Q: What does DFT (r2SCAN) give for Np-237 Mossbauer data on Cd2NpMoO8 (Cmmm, orthorhombic)?
A: The isomer shift against NpAl2 (Np) is -54 mm/s.

Q: What does r2SCAN+rVV10 give for Np-237 Mossbauer data on Tl2NpPuS4 (P2/m, monoclinic)?
A: The isomer shift against NpAl2 (Np) is 19 mm/s.